Q: What does ωB97M-V/SMD//B3LYP-D4 give for the aqueous cleavage of the Ge-O bond of GeH(GeH3)2-OH (a cluster model of germanium) by F⁻ (3 further explicit waters, etchant at 1 mol/L, associative path) (remark: this method missed its lab check)?
A: The electronic energy of INT (adduct) relative to infinitely separated reactants is -22.3 kJ mol⁻¹, the relative electronic energy of TS2 (Ge–O scission with 2 H transfers, separated reactants = 0) is 28.2 kJ mol⁻¹ and the electronic energy change from the isolated reactants to the product complex is 15.0 kJ mol⁻¹.